Simulation summary

Formula & Space group & System & Functional & Calculated band gap [eV] & measured \\
\hline
SrMgTe$_{2}$ & R-3m & - & r2SCAN & 2.21 & - \\
3C-silicon carbide & F-43m & (111) plane strained biaxially by +1.5% & HSE06 & 2.14 & unstrained SiC (β (cubic, 3C), F-43m): band gap 2.3 eV \\
full-Heusler MnNi$_{2}$Al & - & - & AM05 & 0.00 & - \\
Cu$_{2}$Al$_{2}$S$_{2}$TeSe & P1 & - & HSE06 & 2.32 & - \\